DFT results

Formula; Symmetry; Case; Method; Remark; Q (V_Ni mechanism, equilibrium, Ni-rich, from the most stable site) [eV]; Equilibrium activation energy Q for diffusion via Ni vacancies in the Al-rich limit, measured from its lowest-energy site [eV]
nickel monoaluminide (NiAl); Pm-3m; solute Rh atoms, element-rich limits at μ_i = μ_i(pure element) or where a vacancy formation energy reaches zero, other compounds neglected; optB86b-vdW on r2SCAN geometries; the same calculation in r2SCAN missed its lab check; 3.97; 2.90